DFT results

Within r2SCAN with HSE06's shift, a-Y-Si-Zr-O-N (cation ratio Y:Si:Zr = 73:15:12, N/(N+O) = 0.27) (remark: a learned potential made the glass) is found to have a calculated Tauc optical gap of 3.848 eV and a n (λ = 633 nm) of 2.125.

a-Ge–Se–S (38 at.% Ge, 34 at.% Se and 28 at.% S) was studied in r2SCAN with HSE06's shift (remark: a learned potential made the glass; this method failed a lab check: Tauc gap, between like materials), where its calculated Tauc optical gap equals 1.676 eV.

Within r2SCAN with HSE06's shift, amorphous Hf72Al28 oxide (remark: a learned potential made the glass) is found to have a calculated Tauc optical gap of 5.613 eV and a n (λ = 633 nm) of 2.010.

a-Ge–Sb–Se (39 at.% Ge, 27 at.% Sb and 34 at.% Se) was studied in r2SCAN with HSE06's shift (remark: a learned potential made the glass; this method failed a lab check: Tauc gap, between like materials), where its calculated Tauc optical gap equals 0.408 eV.

Within r2SCAN with HSE06's shift, amorphous Si89Al11 oxynitride with 10% N (remark: a learned potential made the glass) is found to have a calculated Tauc optical gap of 6.179 eV and a n (λ = 633 nm) of 1.555.

a-Ge–As–Se–S (28 at.% Ge, 29 at.% As, 13 at.% Se and 30 at.% S) was studied in r2SCAN with HSE06's shift (remark: a learned potential made the glass; this method failed a lab check: Tauc gap, between like materials), where its calculated Tauc optical gap equals 1.300 eV.

amorphous Al75Ba20Si5 oxide was studied in r2SCAN with HSE06's shift (remark: a learned potential made the glass), where its calculated Tauc optical gap equals 5.752 eV and its n (λ = 633 nm) equals 1.667.

a-Ge–Si–Se–S (7 at.% Ge, 12 at.% Si, 68 at.% Se and 13 at.% S) was studied in r2SCAN with HSE06's shift (remark: a learned potential made the glass; this method failed a lab check: Tauc gap, between like materials), where its calculated Tauc optical gap equals 1.747 eV.

a-Ge–As–Te–Se (25 at.% Ge, 5 at.% As, 23 at.% Te and 47 at.% Se) was studied in r2SCAN with HSE06's shift (remark: a learned potential made the glass; this method failed a lab check: Tauc gap, between like materials), where its calculated Tauc optical gap equals 0.961 eV.

amorphous Al51Ge28Zr21 oxide was studied in r2SCAN with HSE06's shift (remark: a learned potential made the glass), where its calculated Tauc optical gap equals 5.202 eV and its n (λ = 633 nm) equals 1.815.

a-Al0.6Zr0.4Ox was studied in r2SCAN with HSE06's shift (remark: a learned potential made the glass), where its calculated Tauc optical gap equals 5.494 eV and its n (λ = 633 nm) equals 1.917.

a-Si0.71Al0.24Mg0.05Ox was studied in r2SCAN with HSE06's shift (remark: a learned potential made the glass), where its calculated Tauc optical gap equals 6.628 eV and its n (λ = 633 nm) equals 1.510.